Computed values

Task: estimate the r²SCAN result for monoclinic Cr$_7$FeN$_8$ (P2/m).
Answer: volume 8.9 Å³ per atom

Q: What does HSE06 give for orthorhombic GaTe (Cmc2$_1$)?
A: The calculated electronic band gap is 1.92 eV.
Experimentally, GaTe (layered, C2/m) has a band gap of 1.66 eV (300 K).

Task: estimate the PBEsol result for the (10-12) surface of Cr2GeC MAX phase (P63/mmc).
Answer: electron work function 4.27 eV

Q: What does r2SCAN+rVV10 give for orthorhombic GaAc$_2$N$_3$ (Cmc2$_1$)?
A: The calculated electronic band gap is 0.64 eV.

Task: estimate the r²SCAN result for orthorhombic AlCu$_9$ (Pmma).
Answer: volume 11.7 Å³ per atom

Q: What does r²SCAN give for orthorhombic Lu$_2$BaO$_4$ (Pnma)?
A: The formation energy from the elements is -3.58 eV atom⁻¹.

Q: What does r²SCAN give for hexagonal PtLaP (P-6m2)?
A: The incompressibility is 121 GPa.

Q: What does r2SCAN+rVV10 give for Y2Pd12P7 (P-6)?
A: The magnetization M is 0.00 μ_B/atom.

Q: What does PBEsol, with faces that a learned potential relaxed and DFT didn't give for orthorhombic In$_2$SeS$_2$ (Pbcn)?
A: The 5 nm particle formation energy from slabs optimized with a machine learning potential rather than DFT is -0.419 eV atom⁻¹.

Q: What does HSE06 give for rhombohedral ordered Sr$_{0.5}$Ca$_{0.5}$Te$_{0.5}$Se$_{0.5}$ (R3m)?
A: The calculated electronic band gap is 2.38 eV.

Q: What does r²SCAN give for orthorhombic Hf$_3$Ba$_8$Sb$_4$O$_{24}$ (Cmmm)?
A: The volume is 14.6 Å³ per atom.

Task: estimate the r²SCAN result for orthorhombic Fe$_{14}$MnGe (Cmmm).
Answer: maximum local moment m$_{max}$ 3.08 μ_B, saturation magnetization 2.41 T, absolute DOS spin polarization at E$_F$ 48 % and energy by which FM order is favored over the best competing order 15 meV per magnetic atom

Task: estimate the r2SCAN+rVV10 result for the (001) surface of LaBiOS2 (P21/m).
Answer: surface energy γ 0.27 J/m²

Task: estimate the r2SCAN+rVV10 result for the (120) surface of orthorhombic ZnSiN2 (Pna21).
Answer: surface energy γ 2.46 J/m²

Task: estimate the r2SCAN, without spin-orbit coupling, averaged at 300 K result for tetragonal MgP$_2$ (P4$_1$2$_1$2).
Answer: average effective mass of holes 1.61 m0

Q: What does G0W0@r2SCAN, before the exciton give for monoclinic ordered Mg$_{4.5}$Hg$_{0.5}$Al$_2$Se$_8$ (C2)?
A: The calculated G₀W₀ quasiparticle gap (excitonic effects neglected) is 3.45 eV.

Q: What does r2SCAN+rVV10 give for a (001) slab of triclinic ordered Rb$_{3.5}$Li$_{0.5}$Hf$_{11}$Te$_{24}$ (P1)?
A: The surface energy γ is 0.16 J/m².

Q: What does r2SCAN+rVV10 give for monoclinic Ga$_2$CuRh (P2$_1$)?
A: The theoretical density is 9.36 g/cm^3, the ΔE vs. competing phases is 39 meV atom⁻¹, the cohesive energy per atom is 4.45 eV atom⁻¹ and the DOS at E$_F$ is 0.26 per eV per atom.

Q: What does r2SCAN+rVV10 give for a (001) slab of monoclinic InCdCsS$_3$ (C2/c)?
A: The surface energy γ is 0.30 J/m².

Task: estimate the r²SCAN result for tetragonal GaZr$_2$Sb$_3$ (P-4m2).
Answer: formation energy from the elements -0.66 eV atom⁻¹

Q: What does r2SCAN+rVV10 give for a (211) slab of cubic Sn$_2$Al$_3$Ru$_8$Ta$_3$ (Pm-3m)?
A: The electron work function is 4.46 eV.

Task: estimate the HSE06 result for GaCr2RhO6 (C2/c).
Answer: magnetization M 0.00 μ_B/atom

Task: estimate the r2SCAN+rVV10 result for triclinic Cd$_{14}$GeTe$_{16}$ (P1).
Answer: volume 34.4 Å³ per atom

Task: estimate the PBEsol result for tetragonal Cr$_{31}$La$_2$Pb$_2$Sr$_{29}$O$_{128}$ (I-4).
Answer: theoretical density 4.36 g/cm^3 and ΔE vs. competing phases 28 meV atom⁻¹

Q: What does r²SCAN give for triclinic NbBiO$_5$ (P-1)?
A: The formation energy from the elements is -1.81 eV atom⁻¹.

Task: estimate the r2SCAN+U result for Ge7V3O20 (Cmmm).
Answer: volume 9.5 Å³ per atom

Task: estimate the a fit to the RPA's screening (on r2SCAN's bands) result for triclinic MgS$_2$O$_7$ (P1).
Answer: inverse screening length μ 1.39 Å⁻¹

Task: estimate the r²SCAN result for Nb4CoGa (P4/mcc).
Answer: incompressibility 187 GPa

Task: estimate the r²SCAN result for a (11-20) slab of rhombohedral C$_{53}$O (R3m).
Answer: electron work function 4.74 eV

Q: What does r2SCAN+rVV10 give for a (0001) slab of rhombohedral InTlSe$_2$ (R-3m)?
A: The surface energy γ is 0.34 J/m².

Q: What does r²SCAN give for a (112) slab of tetragonal PtIr$_2$Ge$_7$ (I4/mmm)?
A: The surface energy γ is 0.61 J/m².

Task: estimate the r2SCAN+rVV10 result for cubic TaPdBaRbO$_6$ (F-43m).
Answer: calculated electronic band gap 0.81 eV